Al<sub>6</sub>Ni<sub>2</sub>CoRu<sub>3</sub> [Amm2], Pd atom occupying a Ru lattice site (Pd<sub>Ru</sub>) (next to 8 Al, 2 Co, 1 Ni and 3 Ru), 1/6 substitution by HSE06 -> substitutional energy -0.30 eV
cubic Laves phase Co<sub>2</sub>Ti, Ca atom occupying a Ti lattice site (Ca<sub>Ti</sub>), 1/8 substitution by SevenNet-0 (machine-learned potential) -> substitutional energy 2.09 eV
Mg<sub>2</sub>KRbH<sub>6</sub> [P4/mmm], Na atom occupying a K lattice site (Na<sub>K</sub>), 1/4 substitution by rev-vdW-DF2 (remark: doubtful: it includes the strain energy of another functional's geometry) -> substitutional energy 0.56 eV
Al<sub>12</sub>Mn [Im-3], Sn atom occupying an Al lattice site (Sn<sub>Al</sub>), 1/24 substitution by PBEsol -> substitutional energy 0.59 eV